{"compound": "ordered Sn0.5Si0.5O2", "space_group": "C2/m", "system": "-1% biaxial strain parallel to (100)", "method": "DFT (PBEsol)", "energy relative to the unstrained cell [meV/atom]": 0.755, "mean in-plane stress, positive in tension [GPa]": -0.620}
{"compound": "Al3 As2 Sb1", "space_group": "P3m1", "system": "(0001) biaxial strain, ε∥ = -4.5%, ε⊥ = 0", "method": "PBEsol+D3", "energy relative to the unstrained cell [meV/atom]": 55.88, "mean in-plane stress, positive in tension [GPa]": -8.814}
{"compound": "ordered Ba0.5Sr0.5TiO3", "space_group": "Fm-3m", "system": "+1.5% biaxial strain parallel to (111)", "method": "MACE-MPA-0 (machine-learned potential)", "energy relative to the unstrained cell [meV/atom]": 6.387, "mean in-plane stress, positive in tension [GPa]": 5.252}
{"compound": "SnSi3", "space_group": "R3m", "system": "+3% uniaxial strain along [0001], other dimensions held", "method": "GFN1-xTB (tight binding)", "energy relative to the unstrained cell [meV/atom]": 9.264, "uniaxial stress, positive in tension [GPa]": 3.965}